Computed values

formula & space group & system & method & remark & result \\
\hline
Ag2NiO4Pt & P2/m, No. 10 & under uniaxial strain of +3% in the [010] direction, other dimensions fixed & BEEF-vdW & - & energy relative to the unstrained cell 7.613 meV/atom; uniaxial stress, positive in tension 6.145 GPa \\
ordered Mg0.4Cd0.6Se & I-4m2, No. 119 & (001) in-plane biaxial strain of -0.5% & GGA-PBEsol & - & energy relative to the unstrained cell 0.182 meV/atom; mean in-plane stress, positive in tension -0.214 GPa \\
3R-copper aluminum dioxide & - & (10-10) plane strained biaxially by +3%, remaining dimensions unchanged & GGA-PBEsol & - & energy relative to the unstrained cell 26.42 meV/atom; mean in-plane stress, positive in tension 13.56 GPa \\
ordered Sn0.1Ge0.3Si0.6 & R3m, No. 160 & (0001) in-plane biaxial strain of +2.4% & r2SCAN meta-GGA & - & energy relative to the unstrained cell 14.65 meV/atom; mean in-plane stress, positive in tension 4.210 GPa \\
stannous sulfide (SnS) & Pnma, No. 62 & +1.2% axial strain in the [001] direction & r2SCAN meta-GGA & doubtful: it relaxed to a cell whose proportions differ from the given one's by over 8% & energy relative to the unstrained cell 0.156 meV/atom; uniaxial stress, positive in tension 0.177 GPa \\
ferroelectric lithium metaniobate & - & (11-20) plane strained biaxially by +1%, remaining dimensions unchanged & r2SCAN meta-GGA & - & energy relative to the unstrained cell 1.871 meV/atom; mean in-plane stress, positive in tension 2.759 GPa \\
ordered Hf0.5Zr0.5O2 & Pc, No. 7 & (001) plane strained biaxially by +1%, remaining dimensions unchanged & r2SCAN meta-GGA & - & energy relative to the unstrained cell 3.737 meV/atom; mean in-plane stress, positive in tension 5.236 GPa \\
Mo4TaW & Cmmm, No. 65 & (010) in-plane biaxial strain of -2% & PET-OMat-S (machine-learned potential) & - & energy relative to the unstrained cell 19.52 meV/atom; mean in-plane stress, positive in tension -9.936 GPa \\
Ba2BiTaO6 & C2/m & -2% uniaxial strain along [001] & PET-OMat-S (machine-learned potential) & - & energy relative to the unstrained cell 3.181 meV/atom; uniaxial stress, positive in tension -3.105 GPa \\
La2LiNbO6 & P21/c, No. 14 & (001) plane strained biaxially by +1%, remaining dimensions unchanged & GGA-PBEsol & - & energy relative to the unstrained cell 1.807 meV/atom; mean in-plane stress, positive in tension 2.234 GPa \\
ordered In0.5Al0.5Sb & P-4m2, No. 115 & (001) in-plane biaxial strain of +1.6% & PET-MAD-S 1.6+D3(BJ) (machine-learned potential) & - & energy relative to the unstrained cell 3.284 meV/atom; mean in-plane stress, positive in tension 1.046 GPa \\
AlBN2 & Cm, No. 8 & (001) in-plane biaxial strain of +1.5% & DFT-LDA & - & energy relative to the unstrained cell 6.393 meV/atom; mean in-plane stress, positive in tension 7.702 GPa \\
alpha-mercury(II) sulfide & - & +0.75% [0001]/[1-100] shear strain & rVV10 & - & energy relative to the unstrained cell 0.078 meV/atom; shear stress 0.134 GPa \\
C6Si5Sn & P3m1, No. 156 & (0001) plane strained biaxially by -2.4%, remaining dimensions unchanged & GFN1-xTB (tight binding) & - & energy relative to the unstrained cell 23.25 meV/atom; mean in-plane stress, positive in tension -14.11 GPa \\
monoclinic digallium trisulfide & Cc, No. 9 & -0.5% axial strain in the [010] direction & GGA-PBEsol & - & energy relative to the unstrained cell 0.088 meV/atom; uniaxial stress, positive in tension -0.265 GPa \\
Pt2S2Se4Ti & P3m1, No. 156 & (0001) in-plane biaxial strain of -1.5% & r²SCAN+D3(BJ) & - & energy relative to the unstrained cell 4.906 meV/atom; mean in-plane stress, positive in tension -2.546 GPa; density of states within about 0.2 eV of the Fermi level 0.178 states/eV per atom \\
4H-germanium & P63/mmc, No. 194 & -0.8% axial strain in the [11-20] direction & SG4 & - & energy relative to the unstrained cell 0.540 meV/atom; uniaxial stress, positive in tension -0.932 GPa \\
La3YBi4 & Cmmm & +2.25% shear strain between [100] and [001] & PET-OMat-S (machine-learned potential) & - & energy relative to the unstrained cell 2.718 meV/atom; shear stress 1.084 GPa \\
ZnAl2O4 spinel & Fd-3m & -3% biaxial strain in the (110) plane, other dimensions held & GGA-PBEsol & - & energy relative to the unstrained cell 27.36 meV/atom; mean in-plane stress, positive in tension -16.40 GPa \\
ordered Mg0.75Zn0.25O & Pmmm, No. 47 & under uniaxial strain of -3% in the [010] direction, other dimensions fixed & DFT-LDA & - & energy relative to the unstrained cell 9.648 meV/atom; uniaxial stress, positive in tension -11.55 GPa \\
dilithium oxide (Li2O) & P42/mnm, No. 136 & (110) in-plane biaxial strain of -1.2% & r²SCAN+D3(BJ)-ATM & - & energy relative to the unstrained cell 1.848 meV/atom; mean in-plane stress, positive in tension -2.763 GPa \\
AsRhTi & F-43m, No. 216 & +2% axial strain in the [111] direction & LAK & - & energy relative to the unstrained cell 3.598 meV/atom; uniaxial stress, positive in tension 3.504 GPa \\
GeK4P4Si & I222, No. 23 & -1% axial strain in the [001] direction & r2SCAN meta-GGA & - & energy relative to the unstrained cell 0.388 meV/atom; uniaxial stress, positive in tension -0.450 GPa \\
WNi2 & Immm & +1% biaxial strain in the (001) plane & SevenNet-0 (machine-learned potential) & - & energy relative to the unstrained cell 3.044 meV/atom; mean in-plane stress, positive in tension 3.915 GPa \\